Computed values

AlC2GeV4 (No. 187)
functional: r2SCAN meta-GGA
G-modulus: 129 GPa
modulus of elasticity in tension: 317 GPa
Poisson ratio: 0.23
density ρ: 5.77 g/cc
modulus of hydrostatic compression: 193 GPa
AU: 0.23

K3O8P2Tm (No. 11)
functional: r2SCAN meta-GGA
single-crystal elastic constant C46: 1.4 GPa

Al4IrPd2Sr (No. 166)
functional: r2SCAN meta-GGA
bare conduction-electron plasma energy Ep: 4.49 eV
minimum Drude plasma frequency over polarization directions: 2.83 eV
energy of the lowest plasmon mode: 15.68 eV
−ε1/ε2 at 633 nm: 0.53
absorptance averaged over the solar spectrum in the opaque limit: 45 %
fraction of daylight transmitted by a 10-nm-thick film: 40 %

MnPtSbO6 (Pc)
functional: r2SCAN+U
magnetic ordering (Curie) temperature: 59 K
mean-field ordering temperature: 85 K
paramagnetic Curie temperature θp: 85 K
energy span of the magnon dispersion: 18 meV
magnon stiffness constant D: 44 meV Å²
exchange stiffness: 0.72 pJ/m

Fe6Ge6Hf (No. 191)
functional: r2SCAN meta-GGA
⟨V_Bader⟩(Hf): 14.0 Å3
⟨V_Bader⟩(Fe): 11.3 Å3
⟨V_Bader⟩(Ge): 16.3 Å3

Cs2Li2Se4U (No. 12)
functional: r2SCAN+rVV10
E_f: -1.57 eV per atom

Sr2TeSe5 (P21212)
functional: r2SCAN+rVV10
energy above the hull (EAH): 0.0 meV atom⁻¹
cohesive energy: 3.71 eV per atom
density ρ: 5.35 g/cc
formation energy with SOC: -1.214 eV per atom

Fe2Pt5Ga (Pbam)
functional: r2SCAN meta-GGA
largest on-site spin moment (sphere-integrated): 3.47 μB
energy by which the best altermagnetic configuration is favored over the best non-altermagnetic one: -31 meV per magnetic atom

Au5Pd4Y (No. 12)
functional: r2SCAN meta-GGA
average volume per atom: 17.3 Å³ per atom

Ga4Ir3Pd (No. 123)
functional: r2SCAN meta-GGA
bare conduction-electron plasma energy Ep: 5.07 eV
minimum Drude plasma frequency over polarization directions: 4.52 eV
energy of the lowest plasmon mode: 19.69 eV
−ε1/ε2 at 633 nm: 0.11
absorptance averaged over the solar spectrum in the opaque limit: 41 %
fraction of daylight transmitted by a 10-nm-thick film: 33 %

In3MgSn3 (No. 148), 119Sn Mössbauer spectroscopy
functional: r2SCAN meta-GGA
tin isomer shift referenced to SnO2 or CaSnO3: 2.81 mm/s
quadrupole splitting (QS) at the Sn site: 0.35 mm/s
Vzz at the Sn nucleus: -3.87 ×10²¹ V/m²
EFG asymmetry (Sn): 0.71

NaCHN4·H2O (No. 51)
functional: r2SCAN+rVV10
single-crystal elastic constant C44: 20.0 GPa
single-crystal elastic constant C55: 3.3 GPa
single-crystal elastic constant C66: 9.1 GPa

Cs4F12Mg3Pb (No. 166)
functional: HSE06 hybrid DFT
calculated band gap: 6.72 eV

In3MnPt12 (No. 123)
functional: r2SCAN meta-GGA
⟨V_Bader⟩(Mn): 9.7 Å3
⟨V_Bader⟩(Pt): 17.2 Å3
⟨V_Bader⟩(In): 12.7 Å3

FeC2O4·2H2O (C2/c)
functional: r2SCAN+U+rVV10
net magnetization: 0.00 μB per atom

CaH4MgNi (No. 198)
functional: r2SCAN meta-GGA
absolute value of eQV_zz/h at the magnesium nucleus: 13.4 MHz
highest NQR transition frequency for Mg: 4.01 MHz
Vzz at the Ni nucleus: -3.01 ×10²¹ V/m²
EFG asymmetry (Ni): 0.00
absolute value of eQV_zz/h at the nickel nucleus: 11.8 MHz
highest NQR transition frequency for Ni: 5.89 MHz

Cl5CoRb2 (No. 10)
functional: r2SCAN+U+rVV10
E_f: -1.52 eV per atom

K2NpS6U2 (No. 12)
functional: r2SCAN+rVV10
average volume per atom: 29.0 Å³ per atom

N7OTi8 (No. 225)
functional: r2SCAN meta-GGA
Drude plasma energy ħΩ_p: 4.52 eV
root mean square (RMS) electron velocity on the Fermi surface: 4.41 ×10⁵ m/s
bulk resistivity × electron mean free path: 11.4 ×10⁻¹⁶ Ω m²

AlC2Ta2Zr (No. 194)
functional: r2SCAN meta-GGA
bulk modulus B: 209 GPa

Cu2RuZn5 (No. 139)
functional: r2SCAN meta-GGA
Cu–Zn nearest-neighbor distance: 2.52 Å
Ru–Zn nearest-neighbor distance: 2.66 Å
nearest-neighbour spacing d(Zn–Zn): 2.66 Å

BrH12N7P2 (No. 2)
functional: r2SCAN+rVV10
average volume per atom: 9.7 Å³ per atom

CeF8Sr2 (No. 121)
functional: r2SCAN meta-GGA
effective mass of holes in the a–b plane: 11 m0
hole effective mass along [001]: 10 m0

C24H20Br2N2O4 (No. 2)
functional: r2SCAN + spin-orbit coupling
VB spin splitting: 0.00 meV
valence-band spin-splitting coefficient α: 0.00 eV Å
conduction-electron spin splitting: 0.00 meV
conduction-band spin-splitting coefficient α: 0.00 eV Å

C16H12N2O2 (No. 14)
functional: r2SCAN+rVV10 shifted to the HSE06 gap
refractive index n (λ → ∞): 2.01
high-frequency dielectric constant ε∞: 4.04
n(589 nm): 2.20
Δn(λ → ∞): 0.650
birefringence at a wavelength of 589 nm: 0.876
νd: 4.6

As3La6SbSe2 (No. 12)
functional: r2SCAN+rVV10
single-crystal elastic constant C11: 123 GPa
single-crystal elastic constant C12: 36.7 GPa
single-crystal elastic constant C13: 52.0 GPa
single-crystal elastic constant C22: 122 GPa
single-crystal elastic constant C23: 51.8 GPa
single-crystal elastic constant C33: 106 GPa

GeIn5Y2 (No. 47)
functional: r2SCAN meta-GGA
bare conduction-electron plasma energy Ep: 5.60 eV
minimum Drude plasma frequency over polarization directions: 5.31 eV
energy of the lowest plasmon mode: 12.65 eV
−ε1/ε2 at 633 nm: 0.54
absorptance averaged over the solar spectrum in the opaque limit: 27 %
fraction of daylight transmitted by a 10-nm-thick film: 16 %

InLa3Te6 (No. 36)
functional: r2SCAN+rVV10
electron m* (∥ c): 0.40 m0
electron effective mass along b: 0.91 m0
conduction-band effective mass along a: 1.2 m0

FeTi2O5 (C2/c)
functional: r2SCAN+U shifted to the HSE06 gap
calculated offset of the absorption onset above the band gap: 0.09 eV
direct optical absorption onset E_onset at 10 μm⁻¹: 2.35 eV
absorption coefficient at 589 nm from direct transitions: 4.4 per μm
photovoltaic efficiency limit of a 0.5 μm film from direct optical transitions: 20.4 %

Ca2ZrPt3Ge4 (P-4m2)
functional: r2SCAN meta-GGA
PDOS(EF) of calcium 3d orbitals per eV per atom of Ca: 0.19
PDOS(EF) of zirconium 4d orbitals per eV per atom of Zr: 0.71
PDOS(EF) of platinum 5d orbitals per eV per atom of Pt: 0.29
PDOS(EF) of germanium 4s orbitals per eV per atom of Ge: 0.051
PDOS(EF) of germanium 4p orbitals per eV per atom of Ge: 0.32

Co3Fe5 (No. 65)
functional: r2SCAN meta-GGA
color coordinate L*: 77
a* coordinate in CIELAB color space: 2
CIE b*: 0.00
C*ab: 2

AuGe4Rb3 (No. 59)
functional: r2SCAN meta-GGA
bulk modulus B: 20 GPa